First-principles data

According to transition-state theory on ωB97M-V//r2SCAN+rVV10, the reaction O-[C3H7Cl2Si]* + Hf(NMe2)4 → O-Hf(NMe2)3* + [C3H7Cl2Si]NMe2* (Hf(NMe2)4 = tetrakis(dimethylamido)hafnium) at a full inhibitor layer of trichloro(propyl)silane (bound by Si(nPr)Cl3 + H* → SiC3H7Cl2* + HCl; 2.5 per nm²) on amorphous HfO$_{2}$ film surface with an areal OH density of 6.7/nm² (at a gas pressure of 10 Pa, in a 1.19 nm² simulation cell) (remark: not checked against measurements; one patch of a glass that a learned potential made; with estimated vibrations) has a common logarithm of the forward reaction rate coefficient (per second, from the adsorbed state) at 250 °C of -15.3.

According to transition-state theory on HSE06-D3(BJ)//r2SCAN+rVV10, the reaction MoCl5 → MoCl4* + Cl* at a full inhibitor layer of aniline (bound by aniline + OH* → C6H6N* + H2O; 4.5 per nm²) on amorphous Al$_{2}$O$_{3}$ film surface with an areal OH density of 7.2/nm² (at a gas pressure of 10 Pa, in a 1.11 nm² simulation cell) (remark: not checked against measurements; a structure isn't fully relaxed; from a constrained structure, not a true saddle; its electronic state is in doubt; one patch of a glass that a learned potential made; the slab has a lower form; with estimated vibrations) has a common logarithm of the forward reaction rate coefficient (per second, from the adsorbed state) at 400 °C of -13.8.